Within r²SCAN+rVV10, diamond(111), with one H on each top C atom, after adsorbing 6.8 HF per nm² (0.88 nm² supercell) (remark: a rebuilt layer, which a real surface needn't reach; from a provisional projection) is found to have a mean H-F ICOHP (added H bonded to 1 F) of -8.93 eV and a mean H-F bond order ICOBI (added H bonded to 1 F) of 0.61.